| Formula | Space group | Case | Method | Result | experimental value |
|---|---|---|---|---|---|
| NiO | R-3m | - | r2SCANh | largest spin moment on one atom 1.673 μB | ordered moment = 2 μB (rhombohedral, for Ni, neutron diffraction) |
| AlBN2 | P-4m2, #115 | (001) in-plane biaxial strain of -1% | DFT-LDA | energy relative to the unstrained cell 2.739 meV/atom; mean in-plane stress, positive in tension -5.534 GPa | - |
| Ba3WO6 | C2/m | - | PET-OMat-S (machine-learned potential) | bulk modulus 90 GPa | - |
| ordered In0.6Al0.4P | I-4m2, #119 | (001) in-plane biaxial strain of +1% | GFN1-xTB (tight binding) | energy relative to the unstrained cell 1.147 meV/atom; mean in-plane stress, positive in tension 0.762 GPa | - |